First-principles data

Sc<sub>5</sub>InGaN<sub>7</sub> (space group R3m, No. 160) was studied in r2SCAN meta-GGA, where its heat of formation equals -1.6 eV per atom.